DFT results

With HSE06 on r2SCAN geometries, we obtain for an O atom (bonded to 1 In and 3 Zn; 2.54 Å from the defect) at interstitial H (charge -1; as H on metal; nearest metals Zn at 1.6 Å, In at 2.1 Å, Zn at 2.6 Å, Zn at 2.7 Å and Zn at 3.1 Å) in amorphous In-Ga-Zn oxide (In:Ga:Zn = 3:1:2) (remark: such values missed their lab check; a learned potential made the glass; usually not the lowest form at this charge) a ¹⁷O NMR quadrupolar coupling parameter C_Q of -1.85 MHz. Calculations on one Kr atom on free-standing monolayer h-BN with a ten-atom hole (two fused rings) whose 8 rim atoms each carry one H (the relaxed defect's two sides differ, and one is called the upper) with transition-state theory on HSE06-D3(BJ) on r2SCAN+rVV10 geometries (remark: not checked against measurements; rough, by a factor of ten or more; no tunnelling) yield a log₁₀ of the per-pore translocation rate in s⁻¹ from gas at 25 °C and 1 bar of -2.1 and a log₁₀ of the per-pore translocation rate in s⁻¹ from gas at 400 °C and 1 bar of 2.6. With RPBE//rev-vdW-DF2, we obtain for an adlayer of Me-amd on Si-terminated NiSi2(111) (1.54 nm² cell, Me-amd: N,N'-dimethylacetamidinate) (remark: not checked against measurements) a ΔEf per adsorbate at θ = 0.7 nm⁻² (ref. CH4(g), NH3(g), H2(g)) of 4.87 eV, a ΔEf per adsorbate at θ = 1.3 nm⁻² (ref. CH4(g), NH3(g), H2(g)) of 4.95 eV, a ΔEf per adsorbate at θ = 2.0 nm⁻² (ref. CH4(g), NH3(g), H2(g)) of 5.19 eV, a ΔEf per adsorbate at θ = 2.6 nm⁻² (ref. CH4(g), NH3(g), H2(g)) of 5.38 eV, a ΔEf per adsorbate at θ = 3.3 nm⁻² (ref. CH4(g), NH3(g), H2(g)) of 5.78 eV and a ΔEf per adsorbate at θ = 3.9 nm⁻² (ref. CH4(g), NH3(g), H2(g)) of 6.14 eV. Calculations on a Zn atom (neighbours O at 1.84, 1.90 and 2.02 Å; nearest metal Zn at 2.88 Å; 2.37 Å from the defect) at an O vacancy (charge +2; the missing O was bonded to 1 In, 1 Ga and 1 Zn; nearest metals Zn at 2.4 Å, In at 2.5 Å, Ga at 2.7 Å, Zn at 3.0 Å and In at 3.2 Å) in reduced-density amorphous InGaZnO4 (ρ = 5.53 g cm⁻³) with LAK ΔSCF on r2SCAN geometries (remark: not checked against measurements; a learned potential made the glass; without the cell's charged background, about 0.2 eV higher per unit of positive charge) yield a zinc 2p core-level binding energy minus its mean value in the film without defects of 1.14 eV. With r2SCAN molecular dynamics, we obtain for one impact of a neutral 4 eV Xe atom on Pt(111) without adsorbates (projectile launched 45° from the normal, aimed to miss one top-layer platinum atom by 0.88 Å and another by 1.29 Å, 0 K substrate, depths taken from the highest host atom, negative above it) (remark: one trajectory, not a mean) a distance between the projectile and the closest atom at time 1.3 fs of 4.44 angstrom, a distance between the projectile and the closest atom at time 27.2 fs of 3.94 angstrom, a distance between the projectile and the closest atom at time 53.6 fs of 3.46 angstrom, a distance between the projectile and the closest atom at time 80.2 fs of 3.05 angstrom, a distance between the projectile and the closest atom at time 107.6 fs of 2.76 angstrom and a distance between the projectile and the closest atom at time 137.2 fs of 2.37 angstrom. Calculations on gaseous TeMe⁺ (triplet, cation of: methyltellurium) with PBE0-D3(BJ)//ωB97X-D3(BJ) (remark: the singlet is spin-contaminated, so the true gap is probably about twice this) yield a singlet–triplet electronic energy gap (ES − ET) of 0.36 eV. With optB88-vdW//rev-vdW-DF2, we obtain for an adlayer of MeCp on Ir(211) (1.09 nm² cell) (remark: not checked against measurements) a mean formation energy per adsorbate at 0.9 per nm², against CH4(g) and H2(g) of 3.64 eV, a mean formation energy per adsorbate at 1.8 per nm², against CH4(g) and H2(g) of 3.77 eV and a mean formation energy per adsorbate at 2.7 per nm², against CH4(g) and H2(g) of 4.03 eV. Calculations on the reaction Rh(C2H4)2(Cp)* + O* → Rh(cyclo[CCHCHCHCH])(C2H4)2* + OH* on Rh(111) with optB88-vdW//rev-vdW-DF2 (remark: the same calculation in rev-vdW-DF2 missed its lab check) yield a reaction barrier referenced to the separately adsorbed reactants of 1.20 eV. Calculations on P substituting for Si in hafnium orthosilicate (HfSiO4) (space group #141) (spin state with total moment 1 μB for defect charge -4 and 0 μB for defect charge -5) with DFT (r2SCAN) (remark: it has rearranged away from the named sites; one charge is never the lowest (negative U); an unsure charge correction; one vibration describes it poorly; such values missed their lab check) yield a Huang–Rhys factor in charge state -4, starting from the geometry of charge state -5 of 32, a ħΩ (charge -4, -4/-5 configuration coordinate) of 51 meV, a Huang–Rhys factor in charge state -5, starting from the geometry of charge state -4 of 49, a ħΩ (charge -5, -4/-5 configuration coordinate) of 28 meV and a photoluminescence linewidth at 0 K for recombination of a valence-band hole with the defect in charge state -5 of 0.48 eV. Calculations on an interstitial O atom in 4H-silicon carbide (4H polytype, -2 charge state, defect concentration 1×10²⁰ cm⁻³, free-carrier scattering neglected) with r2SCAN + T-matrix and Boltzmann transport (remark: this method missed its lab check on dopants that give free carriers; the defect's scattering is probably a little low) yield an average defect scattering rate of 2 THz phonons from the force-constant difference alone of 0.19 ns⁻¹, an average defect scattering rate of 3 THz phonons from the force-constant difference alone of 0.92 ns⁻¹, an average defect scattering rate of 4 THz phonons from the force-constant difference alone of 2.8 ns⁻¹, an average defect scattering rate of 6 THz phonons from the force-constant difference alone of 13 ns⁻¹, an average defect scattering rate of 8 THz phonons from the force-constant difference alone of 47 ns⁻¹ and an average defect scattering rate of 12 THz phonons from the force-constant difference alone of 55 ns⁻¹. With TASK on r2SCAN+rVV10 geometries, we obtain for 2H-stacked MoS2 (P63/mmc) in which vanadium substitutes for 4.17% of the molybdenum atoms (impurity density 7.7×10²⁰ cm⁻³) (ordered uncharged dopants in a bulk layered crystal, r2SCAN+rVV10-optimized lattice of the undoped material, spin-orbit effects ignored) (remark: the same calculation in HSE06 missed its lab check) a hole optical mass of 0.863 mₑ and an unscreened free-carrier plasma energy of 1.11 eV. With DFT (r2SCAN), we obtain for an interstitial Li atom in α-germanium (experimental lattice constants, q = +1) (remark: such values missed their lab check; one k-point can split like atoms by about 0.3 eV) a Ge 2p binding-energy shift from the defect-free crystal in the initial-state approximation (average of 4 atoms 2.5 Å from the defect center) of 0.36 eV, a Ge 2p binding-energy shift from the defect-free crystal in the initial-state approximation (average of 2 atoms 2.8 Å from the defect center) of 0.32 eV, a Ge 2p binding-energy shift from the defect-free crystal in the initial-state approximation (average of 4 atoms 2.9 Å from the defect center) of 0.32 eV and a Ge 2p binding-energy shift from the defect-free crystal in the initial-state approximation (average of 5 atoms 4.7 Å from the defect center) of 0.19 eV. With r2SCAN with HSE06 band edges, we obtain for Mo on Sr's site in cubic SrTiO3 (space group Pm-3m) (remark: less sure for a partly filled d or f shell; a charge may not be stable; the host's gap is unsure) a transition level (4+/3+) above Ev of 2.13 eV, a transition level (4+/3+) below Ec of 1.20 eV, a triple donor level (3+/2+) above Ev of 2.23 eV and a triple donor level (3+/2+) below Ec of 1.10 eV. Calculations on the aqueous conversion of [Fe(NH3)6]³⁺ (octahedral, doublet) to [Fe(NH3)6]³⁺ (octahedral, sextet) with ωB97M-V/SMD//B3LYP-D4 with no outer waters (remark: not checked against measurements) yield a standard Gibbs energy change (ΔG°, 25 °C) of 5.1 kJ/mol. Calculations on the F-loss channel forming NbOF2⁻ in DEA to gaseous NbOF3 with ωB97M-V//ωB97X-D3(BJ) (remark: not checked against measurements) yield a thermochemical reaction threshold ΔE(0 K) of 4.58 eV. With r2SCAN ΔSCF on r2SCAN+rVV10 geometries, we obtain for a C atom (bonded to 2 C and O) of intact adsorbed acetylacetone (enol) on bare AlN(10-10) (coverage 1.08 per nm²) (remark: its lab check passed, but had no case like this; at best metastable, as a reacted form is lower) a binding energy Eb of the carbon 1s level with respect to the vacuum level of the surface without adsorbates (calibrated to one measured line) of 290.99 eV.